the reaction IrCl(CO)3* → IrCl(CO)2* + CO* on Si-terminated IrSi(011) (axes b < a < c) precovered with 7.6 Si per nm² (1.57 nm² cell) was studied in harmonic transition-state theory on optB88-vdW//rev-vdW-DF2 (remark: the same calculation in rev-vdW-DF2 missed its lab check on clean surfaces' barriers; only an estimate, as no saddle converged; may be too fast, as any rise to the separated fragments isn't counted), where its log10 of the reaction probability per collision from the gas (300 °C) equals 0.0. Within ωB97M-V/SMD//B3LYP-D4, TS3 of the aqueous Si(OH)₃-NHSiH₃ + HF₂⁻ reaction (Si–N cleavage, cluster model of SiN_x) (no further explicit waters, etchant at 1 mol/L, associative path; at this point: Si-N breaks) is found to have a Si-N Wiberg bond order (bond to the leaving group) of 0.10, an intrinsic atomic orbital charge on the central Si of 1.96 e and an intrinsic atomic orbital charge on the leaving N of -1.02 e. Within RPBE//rev-vdW-DF2, Ti(CH3)Cp adsorbed on Si/Ti-terminated Ti5Si3(0001) (remark: the same calculation in rev-vdW-DF2 missed its lab check; the program warned about an electronic state) is found to have a formation energy (against Ti(s), CH4(g) and H2(g)) of 5.57 eV. Within optB88-vdW//rev-vdW-DF2, bond cleavage in adsorbed CH₂CHCCH yielding CHCHCCH* + H* on the Mo/Si termination of tetragonal MoSi₂(110) (remark: the same calculation in rev-vdW-DF2 missed its lab check) is found to have an activation barrier from the adsorbed reactant of 0.67 eV and an energy of the transition state relative to the gas-phase reactant of -2.60 eV. Substitutional iron on the hafnium site in tetragonal hafnium silicate (I4₁/amd, No. 141) (charge -1, spin 5/2, about D2d symmetry) was studied in r2SCAN on HSE06 geometries, where its net spin on all the Fe atoms equals 4.25 electrons, its net spin on all the Hf atoms equals 0.01 electrons, its net spin on all the O atoms equals 0.71 electrons and its net spin on all the Si atoms equals 0.03 electrons. Within DD-PBE0 on HSE06 geometries, Rh on Hf's site in HfZrO4 (Pc) (polar orthorhombic phase, Hf and Zr in alternate (001) planes, charge 0, spin 1/2, about C1 symmetry, nucleus: O with 1 Hf at 2.02 Å and 2 Zr at 2.02 to 2.13 Å, 2.81 Å from the atom with the most spin) (remark: the sign means little, as η is near 1) is found to have a quadrupole coupling eQVzz/h of ¹⁷O of 0.75 MHz. Within TASK, an O vacancy with 2 H atoms added near the interface between amorphous SiO₂ and β-Ga₂O₃(2̄01) (1.0 Å into the β-Ga2O3 from interface 1) (remark: one site in one model; shallow levels aren't counted; the passivant doesn't stay bonded at the defect; includes a wider rearrangement of the stack; its depth differs with its charge) is found to have a stable charge with the Fermi level at the VBM of β-Ga2O3 of 4 e and a stable charge with the Fermi level at the CBM of β-Ga2O3 of 0.00 e. oxygen vacancy in amorphous In–Ga–Zn–O (In:Ga:Zn = 4:1:1) (mean over 5 sites with 4 In around the O site, Fermi level at the conduction band minimum, against ½O2) was studied in HSE06 hybrid DFT (remark: a learned potential made the glass; not checked against measurements), where its formation energy (charge +2) equals 2.56 eV. Within HSE06 hybrid DFT, substitutional arsenic on the aluminum site in cubic Ga₃AlP₄ (P4̄3m, No. 215) (an ordered alloy) is found to have a zero phonon line (electron capture at charge +2) of 1.35 eV, a relaxation energy (electron capture at charge +2) of 0.23 eV, a mean phonon energy (electron capture at charge +2) of 40 meV, a lower bound on the Huang Rhys factor (electron capture at charge +2) of 5.7, a classical barrier to nonradiative capture (electron capture at charge +2) of 1.38 eV and an emission peak if radiative (electron capture at charge +2) of 1.12 eV. the Si–Si bond-breaking reaction between OH⁻ and Si(OH)₃-Si(SiH₃)₂GeH₃, a cluster model for SiGe, in water (3 further explicit waters, etchant at 1 mol/L, associative path) was studied in LC-ωPBE-D3(BJ)/SMD//B3LYP-D4 (remark: this method missed its lab check; the change with temperature is unreliable), where its log10 of the Eyring rate per bond in s⁻¹ (80 °C, 1 mol/L of etchant) equals 4.4. the reactant complex of the gas-phase reaction Hf(CH3O)(MeCp)2(CH3) + HOSiH2OSiH2OH → Hf(OSiH2OSiH2OH)(MeCp)2(CH3) + CH3OH (singlet; path: proton relay through the neighboring OH; second reactant: a molecular model of a pair of neighbouring silanols; surface modeled: silica) was studied in ωB97M-V//ωB97X-D3(BJ) (remark: not checked against measurements), where its enthalpy at 298 K relative to the separated reactants equals -58.6 kJ/mol. Within DD-PBE0 on r2SCAN geometries, Ag_i in amorphous Si₂N₂O (Fermi level at mid-gap) (remark: not checked against measurements; a learned potential made the glass; the guest binds to a flaw of the glass in some cells) is found to have a most stable charge state of 1 e. Substitutional silver on the aluminum site in corundum (alumina) (net spin 1 μB at charge +1 and 2 μB at charge 0) was studied in HISS (remark: such values missed their lab check), where its relaxation energy (charge +1, from the geometry of charge 0) equals 1.13 eV, its Huang Rhys factor (charge +1, from the geometry of charge 0) equals 16, its effective phonon energy (charge +1, along the +1/0 configuration coordinate) equals 60 meV, its relaxation energy (charge 0, from the geometry of charge +1) equals 1.28 eV, its Huang Rhys factor (charge 0, from the geometry of charge +1) equals 18 and its effective phonon energy (charge 0, along the +1/0 configuration coordinate) equals 61 meV. Vacancy-mediated migration of ruthenium in hexagonal niobium disilicide (P6₂22, No. 180) (on Nb's site, paired with a vacancy of Nb) was studied in PBEsol on r2SCAN geometries (remark: the same calculation in r2SCAN missed its lab check; an upper bound), where its activation energy of diffusion at a fixed vacancy concentration equals 4.81 eV. Within ωB97M-V/SMD//B3LYP-D4, the third transition state in the aqueous cleavage of the Si-O bond of SiF3-OH by water (helped by H3PO4) (3 further explicit waters, etchant at 1 mol/L, associative path; at this point: H transfer) (remark: a structure keeps a stray imaginary mode) is found to have a Si-O Wiberg bond order (bond to the leaving group) of 0.58, an intrinsic atomic orbital charge on the central Si of 2.03 e and an intrinsic atomic orbital charge on the leaving O of -0.76 e. Within r2SCAN on HSE06 geometries, oxygen on a lattice site paired with beryllium on a lattice site in cubic carbon (Fd3̄m, No. 227) (charge -1, spin 1/2, about Cs symmetry, nucleus: O with 2 C at 1.45 Å and 1 Be at 1.62 Å, part of the defect, 2.07 Å from the atom with the most spin) (remark: the sign means little, as η is near 1) is found to have a quadrupole coupling eQVzz/h of ¹⁷O of -11.0 MHz.